Simulation summary

We ran G0W0 from r2SCAN on K2MgSiSe4 (space group I-42m) and found that its calculated smallest vertical QP gap minus fundamental QP gap (G₀W₀ without e–h interaction) is 0.00 eV.

We ran G0W0 from r2SCAN on rhodium orthovanadate (RhVO4) (space group I4_1md) and found that its calculated smallest vertical QP gap minus fundamental QP gap (G₀W₀ without e–h interaction) is 0.02 eV.

When monazite-type CaSO4 (space group P21/c) is calculated with G0W0 from r2SCAN, the calculated smallest vertical QP gap minus fundamental QP gap (G₀W₀ without e–h interaction) is 0.11 eV.

We ran G0W0 from r2SCAN on cubic caesium tin bromide and found that its calculated smallest vertical QP gap minus fundamental QP gap (G₀W₀ without e–h interaction) is 0.00 eV.

We ran G0W0 from r2SCAN on Cs2GaAlH4 (space group Pmma) and found that its calculated smallest vertical QP gap minus fundamental QP gap (G₀W₀ without e–h interaction) is 0.00 eV.

We ran G0W0 from r2SCAN on potassium vanadium trioxide (KVO3) (space group Pbcm) and found that its calculated smallest vertical QP gap minus fundamental QP gap (G₀W₀ without e–h interaction) is 0.00 eV.

When LiZn2AlS4 (space group I-4) is calculated with G0W0 from r2SCAN, the calculated smallest vertical QP gap minus fundamental QP gap (G₀W₀ without e–h interaction) is 0.00 eV.

When Ca2WPN5 (space group Cc) is calculated with G0W0 from r2SCAN, the calculated smallest vertical QP gap minus fundamental QP gap (G₀W₀ without e–h interaction) is 0.14 eV.

When LiInMo3O8 (space group P3m1) is calculated with G0W0 from r2SCAN, the calculated smallest vertical QP gap minus fundamental QP gap (G₀W₀ without e–h interaction) is 0.00 eV.

We ran G0W0 from r2SCAN on vacancy-ordered double perovskite rubidium hexachlorostannate(IV) and found that its calculated smallest vertical QP gap minus fundamental QP gap (G₀W₀ without e–h interaction) is 0.00 eV.

When aluminium orthophosphate (AlPO4) (space group C2) is calculated with G0W0 from r2SCAN, the calculated smallest vertical QP gap minus fundamental QP gap (G₀W₀ without e–h interaction) is 0.05 eV.

When Na2ZrBr6 (space group P2_1/c) is calculated with G0W0 from r2SCAN, the calculated smallest vertical QP gap minus fundamental QP gap (G₀W₀ without e–h interaction) is 0.03 eV.

When NaSrBr3 (space group R-3) is calculated with G0W0 from r2SCAN, the calculated smallest vertical QP gap minus fundamental QP gap (G₀W₀ without e–h interaction) is 0.00 eV.

We ran G0W0 from r2SCAN on Na2CaH4 (space group Cmmm) and found that its calculated smallest vertical QP gap minus fundamental QP gap (G₀W₀ without e–h interaction) is 0.08 eV.

When CsSnCl3 (space group R3m) is calculated with G0W0 from r2SCAN, the calculated smallest vertical QP gap minus fundamental QP gap (G₀W₀ without e–h interaction) is 0.00 eV.

When ordered Zr0.5Ti0.5NCl (space group P2_1/m) is calculated with G0W0 from r2SCAN, the calculated smallest vertical QP gap minus fundamental QP gap (G₀W₀ without e–h interaction) is 0.00 eV.

We ran G0W0 from r2SCAN on LaNb3O6 (space group R32) and found that its calculated smallest vertical QP gap minus fundamental QP gap (G₀W₀ without e–h interaction) is 0.61 eV.

We ran G0W0 from r2SCAN on orthorhombic strontium tin oxide (space group Pnma) and found that its calculated smallest vertical QP gap minus fundamental QP gap (G₀W₀ without e–h interaction) is 0.06 eV.

When K2(ClO2)(ClO4) (space group P21/m) is calculated with G0W0 from r2SCAN, the calculated smallest vertical QP gap minus fundamental QP gap (G₀W₀ without e–h interaction) is 0.00 eV.

We ran G0W0 from r2SCAN on wurtzite ZnS (space group P63mc) and found that its calculated smallest vertical QP gap minus fundamental QP gap (G₀W₀ without e–h interaction) is 0.00 eV.

When tetragonal barium molybdate(VI) is calculated with G0W0 from r2SCAN, the calculated smallest vertical QP gap minus fundamental QP gap (G₀W₀ without e–h interaction) is 0.00 eV.

When Rb2SiS3 (space group C2/m) is calculated with G0W0 from r2SCAN, the calculated smallest vertical QP gap minus fundamental QP gap (G₀W₀ without e–h interaction) is 0.09 eV.

When ordered RbAlSe1.5S0.5 (space group P1) is calculated with G0W0 from r2SCAN, the calculated smallest vertical QP gap minus fundamental QP gap (G₀W₀ without e–h interaction) is 0.02 eV.

When scandium sulphate (Sc2(SO4)3) (space group R-3c) is calculated with G0W0 from r2SCAN, the calculated smallest vertical QP gap minus fundamental QP gap (G₀W₀ without e–h interaction) is 0.07 eV.

When KP4N7 (space group Pnma) is calculated with G0W0 from r2SCAN, the calculated smallest vertical QP gap minus fundamental QP gap (G₀W₀ without e–h interaction) is 0.04 eV.

We ran G0W0 from r2SCAN on monoclinic dirubidium molybdate and found that its calculated smallest vertical QP gap minus fundamental QP gap (G₀W₀ without e–h interaction) is 0.16 eV.

When Cs2Zn3Nb2S9 (space group P1) is calculated with G0W0 from r2SCAN, the calculated smallest vertical QP gap minus fundamental QP gap (G₀W₀ without e–h interaction) is 0.00 eV.

When CdAlCl4 (space group P-3) is calculated with G0W0 from r2SCAN, the calculated smallest vertical QP gap minus fundamental QP gap (G₀W₀ without e–h interaction) is 0.29 eV.

We ran G0W0 from r2SCAN on Cs3Sr2Cl7 (space group I4/mmm) and found that its calculated smallest vertical QP gap minus fundamental QP gap (G₀W₀ without e–h interaction) is 0.12 eV.

When melilite-type Y2Be2SiO7 is calculated with G0W0 from r2SCAN, the calculated smallest vertical QP gap minus fundamental QP gap (G₀W₀ without e–h interaction) is 0.03 eV.

When LiLa2TaO6 (space group C2/m) is calculated with G0W0 from r2SCAN, the calculated smallest vertical QP gap minus fundamental QP gap (G₀W₀ without e–h interaction) is 0.20 eV.

We ran G0W0 from r2SCAN on Sc2(SO3)(SO4)2 (space group P-1) and found that its calculated smallest vertical QP gap minus fundamental QP gap (G₀W₀ without e–h interaction) is 0.03 eV.